DFT results

RPBE//rev-vdW-DF2 predicts that CH3OH* decomposition to CH3O* and H* on the (110) face of molybdenum carrying 2.3 acetylacetonate groups per square nanometer (1.75 nm² cell, acac: acetylacetonate) (remark: the layer has a lower arrangement that the search missed; the barrier may be too high, as the path starts above the reactants' lowest state; the clean surface's cell may differ in width) has a transition-state energy relative to that on the clean surface, both referenced to the gas phase of 0.48 eV.
GGA-PBEsol gives a 2-atom Co cluster on β-Si3N4(10-10) with 4.5 NH2 and 4.5 NH per nm² (lowest form found, unreacted with the surface) (remark: the same calculation in r2SCAN+rVV10 missed its lab check; an atom lies within the surface) an E/atom above the bulk metal of 3.24 eV and a cohesive energy per atom of the adsorbed cluster, including its bonding to the surface, vs. free atoms (positive = bound) of 2.58 eV.